Simulation summary

DFT (PBEsol) predicts that tetragonal WCo$_3$Al$_2$ (P4/mmm, #123) (+1.5% biaxial strain parallel to (001)) has a lowest Γ-point phonon frequency excluding acoustic modes (imaginary reported as negative) of 124.6 cm^-1.